{"formula": "RhCl(CO)2* + B* -> Rh(CO)2* + BCl* on Rh (111)", "xc": "rev-vdW-DF2", "remark": "this method puts whole depositions too far uphill", "ΔEr (each adsorbed species calculated separately) [eV]": -0.48}
{"formula": "single-atom H adsorbate on the mixed Al+Ni termination of NiAl(110)", "xc": "rev-vdW-DF2", "remark": "this method missed its lab check", "formation energy referenced to gas-phase H2 [eV]": -0.31}
{"formula": "interstitial H near the interface of SiO2 on Si(110)", "case": "7.5 Å into the Si from interface 2, bonded to 2 Si at charge +1, bonded to 1 Si at charge -1", "xc": "r²SCAN", "remark": "one site in one model; shallow levels aren't counted", "stable charge state at the Si VBM [e]": 1, "q(EF = EC), Si [e]": -1}
{"formula": "amorphous InGaZnO4", "case": "Ga atom (neighbours O at 1.84, 1.84 and 1.86 Å; nearest metal Zn at 2.80 Å; 1.63 Å from the defect) with the most spin in its sphere at an O vacancy (charge +1; the missing O was bonded to 2 Ga and 2 Zn; nearest metals Ga at 1.6 Å, Zn at 1.9 Å, Zn at 2.4 Å, Ga at 2.4 Å and Zn at 3.5 Å)", "xc": "LAK on r²SCAN geometries", "remark": "a learned potential made the glass; this form is never the stable one in HSE06", "spin-up minus spin-down s-electron count in the atomic PAW sphere [electrons]": 0.058, "p component of the local spin magnetization in the PAW sphere [electrons]": 0.086, "spin-up minus spin-down d occupation in the atom's PAW sphere [electrons]": 0.011}
{"formula": "gaseous BCl2(PH3)", "case": "name: dichloro(phosphine)boron", "xc": "B2GP-PLYP-D3(BJ)//ωB97X-D3(BJ)", "remark": "not checked against measurements; an electronic state is unsure", "vertical photodetachment energy of the anion [eV]": 3.23}
{"formula": "the aqueous half-reaction [Cu(CH3O3S)(H2O)5]⁺ + e⁻ ⇌ [Cu(CH3O3S)(H2O)3] + 2 H2O", "case": "ligand, in any protonation state: methanesulfonate", "xc": "PBE0-D3(BJ)/SMD//B3LYP-D4 with no outer waters and a literature proton hydration energy", "remark": "the same calculation in ωB97M-V/SMD missed its lab check; the method's mean absolute error on like measurements is 0.38 V", "standard electrode potential vs SHE [V]": 0.40}
{"formula": "near-interface Al dangling bond back-bonded to three N for Si3N4 on polar Al0.25Ga0.75N faces", "case": "0.7 Å into the Al0.25Ga0.75N from interface 1, the metal face, (0001), of Al0.25Ga0.75N against Si3N4, total charge 0, reaction: Al• + H2 → Al-H + H", "xc": "r²SCAN", "remark": "one path at one site in one model; the H2 is bound to the site; the released atom ends up bonded, not free; not checked against measurements", "forward energy barrier [eV]": 0.50, "reverse reaction barrier [eV]": 1.22, "reaction energy [eV]": -0.72}
{"formula": "HNMe2 adsorbed on α-cristobalite SiO2(101) with 4.9 Si-CH3 per nm²", "case": "coverage 0.61 per nm², intact", "xc": "rev-vdW-DF2//r²SCAN+rVV10", "remark": "not checked against measurements", "Ead (negative values indicate attraction to the surface) [eV]": -0.34}
{"formula": "F-covered cubic TaN(100) at a coverage of 7.8 F atoms/nm², starting from the clean surface", "case": "0.77 nm² cell", "xc": "r²SCAN+rVV10", "remark": "r2SCAN+rVV10's magnetism here may be an artefact; the starting surface has a lower form", "number of cleaved back bonds in the supercell": 0.0}
{"formula": "bare Mo(110)", "case": "reaction [C4H9O3P]H* + Ru(EtCp)2 → [C4H9O3P]Ru(EtCp)* + EtCpH (Ru(EtCp)2 = bis(ethylcyclopentadienyl)ruthenium) at a full inhibitor layer of butylphosphonic acid (bound by BuPO3H2 → PC4H10O3* + ½ H2; 5.9 per nm²), less one molecule per cell,, 1.54 nm² cell, gas at 10 Pa", "xc": "transition-state theory on optB88-vdW//r²SCAN+rVV10", "remark": "not checked against measurements; from a constrained structure, not a true saddle; the final products' energy is unknown; the reference layer relaxed to a lower form; with estimated vibrations", "log10 of the net rate per site in s⁻¹ at 150 °C, ignoring competing reactions": -69.9, "log10 of the net rate per site in s⁻¹ at 250 °C, ignoring competing reactions": -56.8, "log10 of the net rate per site in s⁻¹ at 350 °C, ignoring competing reactions": -47.9}
{"formula": "otherwise H-covered Si(001)-2×1 with rebonded SB steps", "case": "reaction SiH2Cl2(g) → SiHCl2* + H* (dissociative adsorption) at the two atoms of the upper terrace's last dimer (bare Si and bare Si), 4.73 nm² cell", "xc": "HSE06-D3(BJ)//r²SCAN+rVV10 with a CCSD(T) cluster correction", "remark": "r2SCAN+rVV10 missed its lab check on barriers", "transition-state energy relative to the adsorbed state [eV]": 0.44, "ETS − E(separated reactants) [eV]": 0.05, "activation energy of the reverse reaction [eV]": 2.37, "overall barrier height, largest energy difference between any state and a later, higher one [eV]": 0.44}
{"formula": "metal-to-metal interface of fcc Al(111) with an interfacial O dose of 3.2 × 10¹⁴ at/cm²", "case": "listed from the bottom up, close-packed rows parallel, the two leads aligned", "xc": "LAK + Landauer transport", "remark": "the same calculation in r2SCAN missed its lab check on sharp joins of pure metals; an idealized interface", "resistance-area product [fΩ m²]": 0.252, "mean reflection coefficient for electrons [%]": 25.7, "Landauer–Büttiker conductance per unit area [×10¹⁵ S/m²]": 1.021}
{"formula": "VRh3", "sg": "Pm-3m", "case": "r2SCAN structure", "xc": "r²SCAN + spin-orbit coupling + Boltzmann transport with a constant relaxation time", "remark": "the same calculation in r2SCAN missed its lab check on Hall coefficients for a constant mean free path", "ordinary Hall effect (OHE) coefficient at 295 K (weak field, negative for electrons) [×10⁻¹⁰ m³/C]": 3.07}
{"formula": "Pt diffusion along the Σ9 (221)[1-10] symmetric tilt grain boundary in fcc Cu", "xc": "GGA-PBEsol", "remark": "the same calculation in r2SCAN missed its lab check", "ΔE_seg (reference: most stable solute site in bulk Cu, negative = segregation favored) [eV]": -0.10}
{"formula": "corundum (Al2O3)", "case": "Ag_i, in the lowest form on its migration path", "xc": "GGA-PBEsol", "remark": "a rival form or path lies close; not checked against measurements", "relaxation volume of the defect with charge +2, electron chemical potential at the VBM [Å3]": 21.5, "relaxation volume of the defect with charge +2, electron chemical potential at the CBM [Å3]": 37.9}
{"formula": "gas-phase dissociative ionization e⁻ + Ru(acac)2(CO) → Ru(acac)2 + CO⁺ + 2 e⁻", "case": "acac: acetylacetonato", "xc": "ωB97M-V//ωB97X-D3(BJ)", "remark": "not checked against measurements", "thermodynamic energy threshold E_thr at 0 K [eV]": 15.75}
{"formula": "amorphous In-Ga-Zn oxide (In:Ga:Zn = 1:4:1)", "case": "O atom (bonded to 4 Ga; 2.53 Å from the defect) at interstitial H (charge -1; as H on metal; nearest metals Ga at 1.6 Å, Ga at 1.7 Å, Ga at 2.9 Å, Ga at 3.1 Å and Ga at 3.2 Å)", "xc": "r²SCAN", "remark": "such values missed their lab check; a learned potential made the glass; usually not the lowest form at this charge", "C_Q(¹⁷O) [MHz]": 3.78, "ηQ": 0.42}
{"formula": "gaseous Mo(NtBu)2(NMe2)⁺", "case": "singlet, cation of: bis(tert-butylimido)(dimethylamido)molybdenum", "xc": "ωB97X-D3(BJ)", "min. Mo-N distance (centre to ligand) [Å]": 1.708, "center-to-ligand d_max(Mo–N) [Å]": 1.903, "narrowest N–Mo–N angle [°]": 105, "widest N–Mo–N angle [°]": 111}
{"formula": "gaseous WF5(OiPr)", "case": "name: pentafluoro(isopropoxo)tungsten", "xc": "ωB97M-V//ωB97X-D3(BJ)", "negative-ion energy change on relaxing from the neutral's geometry [eV]": -0.53}
{"formula": "*Al(C2H5)2 → *Al(C2H5) + *C2H5 on the Al-terminated (110) facet of Al3Ta", "xc": "optB88-vdW//rev-vdW-DF2", "remark": "this method puts whole depositions too far uphill", "ΔEr (each adsorbed species calculated separately) [eV]": 0.23}
{"formula": "CH2C(O)CHC(CH2)O* + O* -> CH2C(O)CHC(CH)O* + OH* on Ru (10-11)", "xc": "rev-vdW-DF2", "remark": "this method missed its lab check", "ΔE‡ from the separately adsorbed reactants [eV]": 1.78}
{"formula": "SiZr2", "sg": "I4/mcm, No. 140", "case": "Si_Zr", "xc": "r²SCAN", "relaxation volume in a 96-site supercell [Å3]": -5.8}
{"formula": "the gas-phase dissociation Cu(C2H4)⁺ → Cu + C2H4⁺", "xc": "ωB97M-V//ωB97X-D3(BJ)", "remark": "not checked against measurements", "ΔE of dissociation at 0 K [eV]": 4.65}
{"formula": "amorphous In-Ga mixed oxide with a molar In-to-Ga ratio of 3:1", "case": "In atom (with a share of the trapped electrons; neighbours O at 2.11, 2.17, 2.28 and 2.58 Å; nearest metal In at 2.79 Å; 2.97 Å from the defect) at an O vacancy holding one H (charge -1; as H on metal; the missing O was bonded to 3 In and 1 Ga; nearest metals Ga at 1.6 Å, In at 2.3 Å, In at 2.6 Å, In at 3.0 Å and In at 3.6 Å)", "xc": "HSE06 ΔSCF on r²SCAN geometries", "remark": "not checked against measurements; a learned potential made the glass; it may ionize in a larger cell; metals trap two of the electrons, and in HSE06 such forms are almost never as stable as charge +1; without the cell's charged background, about 0.2 eV higher per unit of positive charge", "In 3d binding energy relative to the average for indium in the defect-free film [eV]": -0.63}